{"formula": "Ca2PdRh", "sg": "Fm-3m", "case": "on the lattice of Ca2PdAu", "xc": "OFR2", "mean density of states in a window of roughly ±0.2 eV centred on E_F [states/eV per atom]": 0.412}
{"formula": "MgFePt₂", "sg": "P4/mmm", "case": "-0.5% biaxial strain in the (001) plane", "xc": "HSE06", "computed E_gap [eV]": 0.00}
{"formula": "LuCo₂Ge₂", "sg": "I4/mmm", "case": "-1.5% uniaxial strain along [001]", "xc": "HISS", "computed E_gap [eV]": 0.00}
{"formula": "Ba₂MgO₂Cl₂", "sg": "C2/m", "xc": "r²SCAN+D3(BJ)-ATM", "average volume per atom [Å³ per atom]": 22.4}
{"formula": "InAl₃Ga₂N₆", "sg": "Cm", "case": "+1.5% biaxial strain in the (001) plane", "xc": "HSEsol", "computed direct gap E_g,dir [eV]": 3.448}
{"formula": "La₂CoGaSb", "sg": "P4/mmm", "xc": "MACE-MPA-0 (machine-learned potential)", "VRH shear modulus G [GPa]": 24.24, "Young's modulus E in the Hill approximation [GPa]": 63.24, "elastic constant C11 [GPa]": 70.93, "elastic constant C12 [GPa]": 53.51, "elastic constant C13 [GPa]": 24.51, "elastic constant C33 [GPa]": 145.1}
{"formula": "yttrium nickel borocarbide (YNi₂B₂C)", "sg": "I4/mmm", "case": "-2.4% biaxial strain in the (100) plane", "xc": "r²SCAN+rVV10", "mean density of states in a window of roughly ±0.2 eV centred on E_F [states/eV per atom]": 0.427}
{"formula": "Ba₄Pt₂ZnCuSb₄", "sg": "Imm2", "xc": "HSE06", "average volume per atom [Å³ per atom]": 30.1}